Computed values

| crystal | symmetry | theory | density of states within about 0.4 eV of the Fermi level [states/eV per atom] |
|---|---|---|---|
| NbHf7Si8 | Pmmm | MS2 | 0.486 |